Calculated properties

Q: What does r2SCAN+rVV10 give for Br6ClHf2 [No. 12]?
A: The net magnetization is 0.00 μB per atom.

Q: What does r2SCAN give for Li2O6RuTa [No. 7]?
A: The net magnetization is 0.00 μB per atom.

Q: What does r2SCAN give for K5ScO2F4 [P-3m1]?
A: The net magnetization is 0.00 μB per atom.

Task: estimate the PBE result for BaMg2As2 [I4/mmm].
Answer: net magnetization 0.00 μB per atom

Task: estimate the PBE result for GeNiPr [No. 62] (remark: 4f moments left out).
Answer: net magnetization 0.00 μB per atom

Task: estimate the r2SCANh result for LiMgP [No. 131].
Answer: net magnetization 0.00 μB per atom

Task: estimate the r2SCAN+U result for F8Li6Mn3O2 [No. 6].
Answer: net magnetization 0.00 μB per atom

Task: estimate the r2SCAN+D4 result for Br7SbSe2 [No. 2].
Answer: net magnetization 0.00 μB per atom